{"formula": "HfZr3Pd2", "sg": "P4mm", "xc": "PBEsol", "ρλ figure of merit for basal-plane transport [10⁻¹⁶ Ω m²]": 11.98, "ρλ along the c-axis [10⁻¹⁶ Ω m²]": 15.01, "Poisson's ratio (Hill)": 0.332, "isotropic aggregate VP [km s⁻¹]": 4.667, "polycrystalline shear wave velocity [km s⁻¹]": 2.341, "Debye temperature (elastic) [K]": 291.6}
{"formula": "W3Si2Ge4", "sg": "C2", "xc": "HSE06", "frequency of the highest optical mode at Γ in the computed cell [1/cm]": 370.0, "formation energy referenced to the P6222 phases of WSi2 and WGe2 [meV per atom]": 25.16}
{"formula": "Zn5S3Te2", "sg": "C2", "xc": "r²SCAN", "average ε∞": 6.526, "n∞ (orientational average)": 2.555}
{"formula": "chalcopyrite-type CuPN2", "case": "-1.6% biaxial strain parallel to (110)", "xc": "LDA", "strain energy Es [meV per atom]": 7.054, "mean in-plane normal stress in the tension-positive convention [GPa]": -7.718}
{"formula": "Nb3Co4Zn", "sg": "R-3m", "case": "same cell size and shape as Cr3Co4Zn", "xc": "MACE-MPA-0 (machine-learned potential)", "lowest optical phonon frequency at Γ (imaginary shown as negative) [1/cm]": 86.64}
{"formula": "HgZn3SeS3", "sg": "Pmm2", "xc": "PBEsol", "V/N [Å3/atom]": 21.4}
{"formula": "BaNi2Si", "sg": "Pmmn", "xc": "SOGGA", "remark": "without LO-TO splitting", "highest optical phonon frequency at Γ [1/cm]": 402}
{"formula": "Cs2K2Mg4SbAs3", "sg": "I4mm", "case": "-1.5% biaxial strain in the (001) plane", "xc": "PBEsol", "remark": "without LO-TO splitting", "highest optical phonon frequency at Γ [1/cm]": 315}